Calculated properties

BaSr3Cu4Sb4 in C2/m by r²SCAN → heat of formation -0.83 eV per atom
MoPt2Zn in P4/mmm by AM05 → heat of formation -0.45 eV per atom